First-principles data

We ran DFT (PBE) on hexagonal MgCo6Ge3Si3 [P-6m2] and found that its average volume per atom is 12.6 Å³ per atom. We ran MACE-MPA-0 (machine-learned potential) on calcite-type iron borate (remark: not the ground state) and found that its lowest zone-center optical phonon frequency (negative if imaginary) is 189.4 1/cm.